Calculated properties

r2SCAN on HSE06 geometries run on wurtzite GaN (space group P63mc, #186), V_Ga, charge -2, spin 1/2, about Cs symmetry, nucleus: Ga with 4 N at 1.95 to 1.96 Å, 3.49 Å from the atom with the most spin finished: C_Q(⁶⁹Ga) = 2.33 MHz, integrated spin magnetization in the atom's Voronoi volume = -0.002 electrons